DFT results

DFT (r2SCAN) predicts that P substituting for Si at the Si(001)/SiO2 interface (abrupt model) (0.84×10¹⁴ per cm²) (remark: includes band bending; an idealized interface; this method failed its lab check) has a ΔV_dopant (electron energy, SiO2 − Si) of -0.43 eV.
DFT (r2SCAN) predicts that Sb substituting for Si at the Si(001)/SiO2 interface (abrupt model) (1.69×10¹⁴ per cm²) (remark: a nearly equal site gives another shift; includes band bending; an idealized interface; this method failed its lab check) has a ΔV_dopant (electron energy, SiO2 − Si) of -0.56 eV.
DFT (r2SCAN) gives La in place of Si at the interface of SiO2 on Si(001), model with a dimer (0.42×10¹⁴ per cm²) (remark: includes band bending; an idealized interface; this method failed its lab check) a ΔV_dopant (electron energy, SiO2 − Si) of -0.22 eV.
hybrid DFT (HSE06) predicts that SiO2/Si(111):Cl_i, abrupt interface (1.95×10¹⁴ per cm²) (remark: another sort of site lies lower; includes band bending; a lone dopant may differ; an idealized interface; this method failed its lab check) has a ΔV_dopant (electron energy, SiO2 − Si) of 0.21 eV.